- uncovered (0001) face of cobalt, surface Co atom (bonded to 9 Co, and to Cl of the adsorbate; 0.1 Å above the adsorbate-free surface's top heavy atom; one of 4 alike) beside intact adsorbed MoOCl4, θ = 1.19 nm⁻²: r2SCAN on r2SCAN+rVV10 geometries (remark: at best metastable, as a reacted form is lower) Bader charge of Co (ground state) 0.10 e, Bader charge of Co (with the core hole, counting its charge) -0.01 e, local spin moment of Co (ground state) 1.87 μB, local spin moment of Co (with the core hole) 0.53 μB
- bare Rh(111), Co atom (in C5H5Co; bonded to 5 C, and to 3 Rh of the surface) of the adsorbed product of the step Co(C5H5)(CO)* → Co(C5H5)* + CO* (earlier: CoCp(CO)2 dissociates at its bond to CO), coverage 1.01 per nm²: r2SCAN on r2SCAN+rVV10 geometries (remark: may be in another magnetic state; the product may have lower forms) Bader charge of Co (ground state) 0.47 e, Bader charge of Co (with the core hole, counting its charge) 0.34 e, adsorbate's gain of Bader electrons with the core hole (which overstates the charge transfer) 1.09
- cobalt interstitial in amorphous Y2O3, charge state +2, averaged over the lowest-energy site in each cell: r2SCAN (remark: a learned potential made the glass) Bader charge of Co 1.14 e, net spin moment 3 μB
- cobalt interstitial in amorphous MgSiO3, charge state 0, averaged over the lowest-energy site in each cell: r2SCAN (remark: a learned potential made the glass) Bader charge of Co 0.23 e, net spin moment 2 μB
- uncovered (111) face of iridium, Co atom (bonded to N and 3 C) of intact adsorbed Co(CO)3(NO), θ = 0.98 nm⁻²: r2SCAN on r2SCAN+rVV10 geometries (remark: at best metastable, as a reacted form is lower) Bader charge of Co (ground state) 0.63 e, Bader charge of Co (with the core hole, counting its charge) 0.49 e, adsorbate's gain of Bader electrons with the core hole (which overstates the charge transfer) 0.96
- pristine CoSi2(111) terminated by a complete Si–Co–Si triple layer, surface Co atom (bonded to H and 7 Si, and to B of the adsorbate; 0.4 Å below the adsorbate-free surface's top heavy atom) beside intact adsorbed BH3, θ = 0.91 nm⁻²: r2SCAN on r2SCAN+rVV10 geometries Bader charge of Co (ground state) -0.75 e, Bader charge of Co (with the core hole, counting its charge) -0.54 e